First-principles data

Calculations on Ag_Mn (site 4 of 4) in Mn in I4̄3m (1 of 29 replaced) with MACE-MPA-0 (machine-learned potential) yield a substitution energy of 2.22 eV.

With mBEEF, we obtain for a vanadium substitutional on In (6-fold site) in In₃S₄ in I4₁/amd (1 of 12 replaced) (remark: doubtful: it includes the strain energy of another functional's geometry) a substitution energy of -1.98 eV.

With PBEsol, we obtain for Ca_Zn in SnZnCu₂S₄ in I4̄2m (1 of 4 replaced) a substitution energy of -1.69 eV.

With MACE-MPA-0+D3(BJ) (machine-learned potential), we obtain for Sn_In (site 2 of 3) in In₃Sc₃YN₇ in Cm (1 of 9 replaced) a substitution energy of 0.56 eV.

Calculations on Mn substituting for Fe in Zr3Fe in P4/mmm (1 in 8) with MACE-MPA-0 (machine-learned potential) yield a substitution energy of 0.08 eV.

Calculations on Sn_C (site 1 of 6) in WNb₂Si₃C₆ in P3m1 (1 of 24 replaced) with r2SCAN yield a substitution energy of 6.44 eV.

Calculations on In_Sn in SnCdS₂ in P4/mmm (1 of 8 replaced) with vdW-DF-C09 yield a substitution energy of -0.01 eV.

With PET-OMat-S (machine-learned potential), we obtain for Rh substituting for Mo in A15 Mo3Si in Pm-3n (1 in 24) a substitution energy of 0.52 eV.

Calculations on Li_Ga in Al₂GaCa₂ in C2/m (1 of 6 replaced) with AM05 (remark: doubtful: it includes the strain energy of another functional's geometry) yield a substitution energy of 1.23 eV.

With PET-MAD-S 1.6 (machine-learned potential), we obtain for Sb_Ge (site 6 of 7) in Ge₇S₂Se₂Te₃ in Cm (1 of 28 replaced) a substitution energy of 0.39 eV.

With r²SCAN+SOC, we obtain for Y_Ba (10-fold site) in AlBa₃O₅ in I4/mcm (1 of 24 replaced) (remark: doubtful: it includes the strain energy of another functional's geometry) a substitution energy of -2.74 eV.

With r²SCAN+D3(BJ), we obtain for Ge_Ga in GaCd₂AgTe₄ in I4̄2m (1 of 4 replaced) a substitution energy of 1.55 eV.

Calculations on Tl_Hg (site 3 of 4) in Hg₂CdTe₃ in Pm (1 of 8 replaced) with optB88-vdW (remark: doubtful: it includes the strain energy of another functional's geometry) yield a substitution energy of 0.27 eV.

With HSE06, we obtain for S_Sb in Mn₂SrSb₂ in P3̄m1 (1 of 12 replaced) (remark: doubtful: it includes the strain energy of another functional's geometry) a substitution energy of -0.28 eV.

With LAK, we obtain for Ag_Na in NaRbS in P4/nmm (1 of 8 replaced) (remark: doubtful: it includes the strain energy of another functional's geometry) a substitution energy of 1.50 eV.

Calculations on Mn_Ti in In₃PdIrTi₃ in P6̄ (1 of 9 replaced) with vdW-DF2 (remark: doubtful: it includes the strain energy of another functional's geometry) yield a substitution energy of 0.93 eV.

With r2SCAN, we obtain for As_P (next to 4 Sc, 4 Ti and 1 Zr) in Ti₂ZrScP₂ in I4mm (1 of 10 replaced) a substitution energy of 0.43 eV.

With PET-OMat-S (machine-learned potential), we obtain for Mn_Fe in Ga₅Fe in I4/mcm (1 of 8 replaced) a substitution energy of 0.20 eV.

Calculations on Mg_In in InAu₂Pd in I4̄m2 (1 of 8 replaced) with BLYP (remark: doubtful: it includes the strain energy of another functional's geometry) yield a substitution energy of -1.52 eV.

With BEEF-vdW, we obtain for Sb_Ge in Mn₂Ge in P6₃/mmc (1 of 12 replaced) (remark: doubtful: it includes the strain energy of another functional's geometry) a substitution energy of 0.89 eV.

With r²SCAN-L, we obtain for P_Se (next to 1 Ta and 2 W) in WNbTa₂Se₈ in Pmm2 (1 of 16 replaced) (remark: doubtful: it includes the strain energy of another functional's geometry) a substitution energy of 1.17 eV.

Calculations on Pb substituting for Sr (10-fold site) in Sr3SiO5 in I4/mcm (1 in 12) with r2SCAN yield a substitution energy of 4.33 eV.

With HSE06, we obtain for Si_Sn (site 2 of 2) in SnF₃ in Fm3̄m (1 of 8 replaced) (remark: doubtful: it includes the strain energy of another functional's geometry) a substitution energy of 1.32 eV.

Calculations on Al_Ge (site 5 of 7) in Ge₇C₅ in Cm (1 of 21 replaced) with r²SCAN+rVV10 (remark: doubtful: it includes the strain energy of another functional's geometry) yield a substitution energy of -0.86 eV.